First-principles data

1. TiVO4 (Pmn2_1), under biaxial strain of +1.5% in the (001) plane, other dimensions fixed: MACE-MPA-0 (machine-learned potential) strain energy E_s 6.287 meV atom⁻¹, direction-averaged in-plane stress σ_ip (positive for tension) 5.566 GPa
2. WMoSe4, sheet, +3% biaxial strain in its plane: PBE harmonic average of the effective mass of holes over crystal directions 0.663 m_0
3. YTlO3 (R32), using the YInO3 cell parameters: SevenNet-0 (machine-learned potential) lowest zone-centre optic mode frequency (negative when imaginary) 101.8 cm-1
4. Mg4ZnO5 (I4/m): PBE+D3(BJ) (remark: doubtful) harmonic average of the effective mass of holes over crystal directions 2.343 m_0